First-principles data

| Compound | Symmetry | Method | Remark | Formation energy [eV/atom] |
|---|---|---|---|---|
| LaZnN | P42/mmc | optB88-vdW | doubtful: it includes the strain energy of another functional's geometry | -0.67 |